Calculated properties

Ag$_{2}$CdSnTe$_{2}$SSe in P1 by r2SCAN meta-GGA -> volume 30 Å^3/atom
CdIrAlSn in Cmc2$_{1}$ by r2SCAN meta-GGA -> volume 19 Å^3/atom
CdZn2STe2 in P3m1 by SevenNet-0 (machine-learned potential) -> volume 28 Å^3/atom
Ba$_{2}$TeH$_{2}$ in I4/mmm by PET-OMAD-S (machine-learned potential) -> volume 26 Å^3/atom
Hf$_{5}$WCu$_{2}$ in Fmmm by DFT (PBEsol) (remark: doubtful: the cells may differ in a second way, such as a distortion that only some of them made, so their differences needn't come from the stated change) -> volume 18 Å^3/atom
LaIrAuAl$_{5}$ in Imm2 by DFT (PBEsol) -> volume 19 Å^3/atom
Sn$_{2}$Ge$_{5}$C in P1 by GFN1-xTB (tight binding) -> volume 22 Å^3/atom
Zr3PtCu2Al3 in P-62m by MACE-MPA-0 (machine-learned potential) -> volume 17 Å^3/atom